DFT results

At the DFT (r2SCAN) level, Fe$_{2}$NiAl$_{4}$ (I4/mmm) shows a ratio of absorption cross-section to particle volume for a small sphere suspended in water at wavelengths of 400 to 700 nm of 18 μm²/μm³ and a ratio of absorption cross-section to particle volume for a small sphere suspended in water at wavelengths of 700 to 1350 nm of 3.4 μm²/μm³.
At the r2SCAN+rVV10 level, Sc$_{6}$SnTe$_{5}$ (C2/m) shows a ratio of absorption cross-section to particle volume for a small sphere suspended in water at wavelengths of 400 to 700 nm of 17 μm²/μm³ and a ratio of absorption cross-section to particle volume for a small sphere suspended in water at wavelengths of 700 to 1350 nm of 14 μm²/μm³.
At the DFT (r2SCAN) level, PdPtGe$_{2}$ (P-3m1) shows a ratio of absorption cross-section to particle volume for a small sphere suspended in water at wavelengths of 400 to 700 nm of 19 μm²/μm³ and a ratio of absorption cross-section to particle volume for a small sphere suspended in water at wavelengths of 700 to 1350 nm of 6.1 μm²/μm³.
According to DFT (r2SCAN), Pd$_{2}$ZrIn (P6$_{3}$/mmc) has a ratio of absorption cross-section to particle volume for a small sphere suspended in water at wavelengths of 400 to 700 nm of 12 μm²/μm³ and a ratio of absorption cross-section to particle volume for a small sphere suspended in water at wavelengths of 700 to 1350 nm of 9.7 μm²/μm³.